Calculated properties

Q: What does DFT-LDA give for V4Al5Ga in P-1, triclinic (remark: doubtful: it includes the strain energy of another functional's geometry)?
A: The mixing enthalpy with respect to C2/m V2Al3 and C2/m V2Ga3 is -3.813 meV per atom.